Simulation summary

- LiBa2Cu3O6 [Fmmm], (001) surface, ending in half a plane of Ba over 2 O: r2SCAN outer atoms move out from slab middle (Ba) -0.22 Å
- Heusler Ni2MnSb, (100) slab, terminated by half a plane of MnSb, with 2 Ni beneath: r2SCAN outer atoms move out from slab middle (Sb) -0.08 Å, outer atoms move out from slab middle (Mn) -0.20 Å
- CaCu3O4 [Pm-3n], (111) slab, terminated by half a plane of Ca, with Cu3O4 beneath: r2SCAN outer atoms move out from slab middle (Ca) -0.15 Å
- C14 YOs2, (10-10) slab, Y2Os-terminated, with 2 Os beneath: r2SCAN outer atoms move out from slab middle (Y) 0.14 Å, outer atoms move out from slab middle (Os) -0.13 Å
- CaCN2 (calcium cyanamide) [R-3m], (01-12) slab, N-terminated, with CaC beneath: r2SCAN outer atoms move out from slab middle (N) -0.19 Å
- SmSF [P4/nmm], (001) slab, S-terminated, with Sm beneath: r2SCAN outer atoms move out from slab middle (S) 0.08 Å
- TiRuO4 [Cmmm], (100) slab, O-terminated, with TiRuO2 beneath: r2SCAN outer atoms move out from slab middle (O) 0.04 Å
- rock-salt erbium phosphide, (111) slab, terminated by half a plane of Er, with P beneath: r2SCAN outer atoms move out from slab middle (Er) -0.42 Å
- SrCu2Sn2 [C2/m], (100) slab, terminated by half a plane of Sr, with Sn beneath: r2SCAN outer atoms move out from slab middle (Sr) -0.38 Å
- SrNi2B2 [Cmcm], (001) surface, ending in half a plane of Sr over B: r2SCAN outer atoms move out from slab middle (Sr) -0.19 Å
- Tl6TeO6 [R-3], (10-11) slab, Tl-terminated, with TlO beneath: r2SCAN outer atoms move out from slab middle (Tl) -0.10 Å
- Sc4RuPt3 [P4/mmm], (104) slab, Sc4RuPt3-terminated, with Sc4RuPt3 beneath: r2SCAN outer atoms move out from slab middle (Sc) 0.03 Å, outer atoms move out from slab middle (Pt) -0.19 Å, outer atoms move out from slab middle (Ru) -0.17 Å
- SrMg2Au [Cmcm], (001) slab, Mg-terminated, with SrAu beneath: r2SCAN outer atoms move out from slab middle (Mg) -0.15 Å
- GaSb (gallium antimonide), (110) slab, GaSb-terminated, with GaSb beneath: r2SCAN+rVV10 outer atoms move out from slab middle (Sb) 0.28 Å, outer atoms move out from slab middle (Ga) -0.50 Å
- Sc2MgPd4Al [P4/mmm], (101) slab, terminated by half a plane of MgAl, with 2 Pd beneath: r2SCAN outer atoms move out from slab middle (Mg) -0.01 Å, outer atoms move out from slab middle (Al) -0.33 Å
- Sc6RuZn5 [Cmmm], (010) surface, ending in Sc2Zn2 over Sc2RuZn: r2SCAN outer atoms move out from slab middle (Sc) 0.01 Å, outer atoms move out from slab middle (Zn) -0.10 Å